Computed values

* BRh₆Sc₂ (Fm3̄m), (111) face, d_slab = 13.7 Å: r2SCAN+SOC work function 4.60 eV
* MnSb₂ (Pa3̄), (111) face, d_slab = 11.2 Å: MS-PBEl (remark: doubtful: it includes the strain energy of another functional's geometry) surface formation energy 0.71 J m-2
* AgPt₃Sc₄ (R3̄m): DFT (r2SCAN) lattice constant a 4.679 angstrom, length of lattice vector c 22.97 angstrom
* Cd₂Hg₄S₃Se₃ (Cm): PET-MAD-S 1.6 (machine-learned potential) atomic volume 27.6 Å³/atom
* AsP (P21/m), Ge substituting for As, 1 in 16: r2SCAN+D3(BJ) electronic DOS in a window of about ±0.4 eV centered on the Fermi energy 0.107 states/eV per atom
* ordered CsFe₂Sb₁.₅P₀.₅ (Amm2): DFT (PBEsol) electronic DOS in a window of about ±0.4 eV centered on the Fermi energy 0.785 states/eV per atom, near-E_F spin polarization -49.01 %, max. atomic spin moment m_s 0.956 μB
* PdPt₃Se₈, neutral Se monovacancy (next to 1 Pd and 2 Pt) in a sheet, calculated in a cell of 48 atoms: HSEsol calculated largest spacing between adjacent energy levels near the Fermi level 0.718 eV, calculated highest occupied to lowest unoccupied eigenvalue gap 0.718 eV
* CuNi₂W (P4/mmm), (110) face, d_slab = 5.6 Å: r2SCAN+rVV10 work function 4.77 eV
* Ag₂F₆Ir (P3̄1m), Pb-on-Ag substitution, Pb doping level: 16.7%: DFT (r2SCAN) net μ_spin per cell 2 μB, max. atomic spin moment m_s 0.384 μB
* MgZnSnO4 (Imma), neutral Zn-on-Mg antisite, 28-atom cell: DFT (r2SCAN) average outward relaxation of the first-neighbor shell around the defect 0.003 angstrom, largest displacement of a host atom 0.011 angstrom
* TaRh3 (P63/mmc), (0001) surface, 11.0 Å film: DFT (r2SCAN) surface formation energy 2.56 J m-2
* AuCu₂Mg (I4/mmm): hybrid DFT (HSE06) electronic DOS in a window of about ±0.4 eV centered on the Fermi energy 0.244 states/eV per atom, Voigt–Reuss–Hill shear modulus 40.19 GPa, isotropic Young's modulus in the Voigt–Reuss–Hill (VRH) scheme 106.8 GPa, stiffness matrix element C11 135.4 GPa, stiffness matrix element C12 82.18 GPa, stiffness matrix element C13 93.40 GPa
* Ge₂Ni₂Pd₄Si (Amm2): DFT (PBEsol) electronic DOS in a window of about ±0.4 eV centered on the Fermi energy 0.279 states/eV per atom
* Au4Zn3In (P4/mmm): DFT (r2SCAN) electronic DOS in a window of about ±0.4 eV centered on the Fermi energy 0.233 states/eV per atom
* ordered In₀.₂₅Ga₀.₇₅P₀.₇₅As₀.₂₅ (R3m): DFT-LDA calculated highest occupied to lowest unoccupied eigenvalue gap 0.192 eV
* NiSiTh (I4₁md), (110) face, d_slab = 10.0 Å: DFT-LDA work function 3.77 eV
* Cu₂GeHgS₂Te₂ (Fmm2): DFT (r2SCAN) average distance from Te to its 4 nearest neighbors 2.622 angstrom
* HgHI (P1), sheet, 1 layer: HSEsol CBM effective mass 0.29 m_0
* Al₅Ni₂Pt₂Ru (P4mm), neutral Pt on the Ni site (14-fold site), calculated in a cell of 40 atoms: DFT (r2SCAN) average outward relaxation of the first-neighbor shell around the defect 0.041 angstrom, largest displacement of a host atom 0.105 angstrom
* CaY3Ag4 (P4/mmm): DFT (r2SCAN) lattice constant a 5.144 angstrom, length of lattice vector c 7.256 angstrom
* HfO₄V (Pmc2₁): DFT (PBEsol) formation enthalpy -2.78 eV/atom
* S₂Se₆Sn₃Ti (Cm): r2SCAN+D3(BJ) calculated bandgap energy 0.27 eV
* Ca₂Pt₃Rh (R3̄m), Au-on-Pt substitution, 1 in every 12 substituted: DFT (PBEsol) electronic DOS in a window of about ±0.4 eV centered on the Fermi energy 0.554 states/eV per atom
* ThSi2-type YSi2 (I41/amd), Ce substituting for Y, 1 in 10: DFT (r2SCAN) substitution energy E_sub -0.34 eV
* ordered K₀.₅Na₀.₅LiS (P4mm), neutral S monovacancy (site 2 of 2), 24-atom cell, μ_i = μ_i(pure element): WC (remark: doubtful: it includes the strain energy of another functional's geometry) defect formation enthalpy ΔH_f 4.56 eV
* I₂PdSe₆, nanosheet: HSE12s calculated largest spacing between adjacent energy levels near the Fermi level 2.014 eV, calculated highest occupied to lowest unoccupied eigenvalue gap 2.014 eV
* KIrSe2 (R-3m): DFT (PBEsol) hole conductivity effective mass (directional harmonic mean) 0.796 m_0, Voigt–Reuss–Hill shear modulus 34.15 GPa, isotropic Young's modulus in the Voigt–Reuss–Hill (VRH) scheme 86.40 GPa, stiffness matrix element C11 150.7 GPa, stiffness matrix element C12 44.77 GPa
* PtS₂Se₂Sn (C2/m), nanosheet, 1L: rev-vdW-DF2 formation enthalpy -0.36 eV/atom
* AgO₄VZn (I4̄), (100) face, d_slab = 7.6 Å: DFT (r2SCAN) surface formation energy 0.55 J m-2
* AsGa₄N₂Sb (P4̄m2): DFT (r2SCAN) lattice constant a 3.620 angstrom, length of lattice vector c 10.76 angstrom
* Cu₂GeMn (Cmcm): SevenNet-0 (machine-learned potential) compression modulus 104 GPa
* Ge₂Rh₅Si (Pmc2₁): DFT (PBEsol) formation enthalpy -0.59 eV/atom